{"formula": "PtHfS₃Se", "sg": "Pm", "case": "2D form, layer number N = 1", "xc": "HSE06+D3", "remark": "doubtful", "ionization energy [eV]": 6.59}
{"formula": "(11-20)-oriented ordered Cd₀.₂Zn₀.₈S₀.₄Te₀.₆ surface", "sg": "R3m", "case": "slab thickness = 6.2 Å", "xc": "PBEsol+D3(BJ)", "ionization energy [eV]": 5.52}
{"formula": "(11-20)-oriented ordered Mg₀.₅Cd₀.₂₅Hg₀.₂₅Te surface", "sg": "P3m1", "case": "slab thickness = 6.9 Å", "xc": "DFT-r2SCAN", "ionization energy [eV]": 5.69}
{"formula": "(100)-oriented Zn₂MgTe₃ surface", "sg": "I-4m2", "case": "slab thickness = 4.4 Å", "xc": "DFT-PBEsol", "ionization energy [eV]": 5.51}
{"formula": "(100)-oriented ordered InP₀.₂As₀.₈ surface", "sg": "Imm2", "case": "slab thickness = 6.4 Å", "xc": "MS0", "ionization energy [eV]": 5.10}
{"formula": "vanadyl phosphate", "sg": "P4/nmm", "case": "2D form, N = 2 layers", "xc": "TASK", "ionization energy [eV]": 8.04}
{"formula": "AuInTe2", "sg": "I-42m", "case": "(001) surface, 20.7 Å film", "xc": "DFT (LDA)", "remark": "doubtful: the cell may not be fully relaxed", "ionization energy [eV]": 5.81}
{"formula": "(10-10)-oriented Sn₂SrSe₃ surface", "sg": "P-3m1", "case": "slab thickness = 14.8 Å", "xc": "DFT-HSE06", "ionization energy [eV]": 4.92}
{"formula": "(010)-oriented SnSi₆C surface", "sg": "Cm", "case": "slab thickness = 5.5 Å", "xc": "TM", "ionization energy [eV]": 4.91}
{"formula": "(0001)-oriented tin(II) bromide surface", "sg": "P6₃/m", "case": "slab thickness = 8.8 Å", "xc": "DFT (LDA)", "ionization energy [eV]": 6.66}
{"formula": "ordered MoS₀.₅Se₀.₅Te", "sg": "Cm", "case": "2D form, N = 2 layers", "xc": "r2SCAN+D3(BJ)", "remark": "doubtful", "ionization energy [eV]": 5.21}
{"formula": "LiVF4", "sg": "Cmmm", "case": "(010) surface, 10.0 Å film", "xc": "DFT-r2SCAN", "ionization energy [eV]": 5.95}
{"formula": "MgCaF₄", "case": "slab model of the (001) surface, roughly 8 angstroms thick, using the ordered phase's crystallographic axes, outermost fluorine atoms replaced by bromine", "xc": "mBEEF", "ionization energy [eV]": 7.61}
{"formula": "Pb4SnS4Se", "sg": "Cm", "case": "(010) surface, 8.4 Å film", "xc": "DFT-r2SCAN", "ionization energy [eV]": 4.63}
{"formula": "Ga2Al3AsSb4", "sg": "Cm", "case": "(010) surface, 4.3 Å film", "xc": "DFT (LDA)", "ionization energy [eV]": 5.29}
{"formula": "ScAsS", "sg": "P4/nmm", "case": "(100) surface, 7.3 Å film", "xc": "DFT-PBEsol", "ionization energy [eV]": 5.06}